DFT results

BaMo(PO4)2 (space group P-3); r²SCAN+U; modulus of elasticity in shear: 29.7 GPa; E-modulus: 75.3 GPa; Poisson ratio (ν): 0.27; theoretical density: 4.31 g/cc; inverse volume compressibility: 53.5 GPa; universal anisotropy: 0.91